First-principles data

RhCo4 (I4/m) by r2SCAN → net magnetic moment μ 1.67 μB per atom
Fe3Co3Pt2Ni2 (P4mm) by TM → net magnetic moment μ 1.58 μB per atom